Sn5Ge4Si3 in Cm, No. 8 was studied in r²SCAN+rVV10+SOC, where its density of states within about 0.4 eV of the Fermi energy equals 0.126 states/eV per atom.
A Cr-on-vanadium substitution in VZn7 in Fm-3m, No. 225 (1 in 4) was studied in r2SCAN (remark: doubtful), where its a-axis length equals 7.686 Å and its mean dopant-site bond length (CN = 12) equals 2.714 Å.
A neutral Sc-on-Ba antisite in BaScB2O6 in R-3 (40-atom cell) was studied in r2SCAN, where its average outward displacement of the defect's nearest neighbors equals -0.109 Å and its largest displacement magnitude among host-lattice atoms equals 0.622 Å.
Pt7Ag4(100) in C2/m, No. 12 (8.9 Å film) was studied in HISS, where its vacuum work function equals 4.65 eV.
Within PBEsol, a Mn-on-Te substitution (4-fold site) in digallium pentatelluride in I4/m, No. 87 (1 in 20) is found to have a total magnetization of the cell of 5 μB and a maximum spin magnetic moment on a single atom of 4.437 μB.
Within GAM, Ni3Cu3Al2 in P3m1 is found to have a density of states within about 0.4 eV of the Fermi energy of 0.811 states/eV per atom, a spin polarization around the Fermi energy of -50.83 % and a maximum spin magnetic moment on a single atom of 0.747 μB.
Within SevenNet-0+D3(BJ) (machine-learned potential), an As-on-Te substitution (site 1 of 2) in In4Te2SeS in R3m, No. 160 (1 in 8) is found to have an energy of substitution of 0.81 eV.
Within HSE06, a (11-20)-oriented film of NiSnBi (about 8 Å thick (on the ordered crystal's own axes), with Pb for the outermost Sn) is found to have a calculated band gap Eg of 0.00 eV.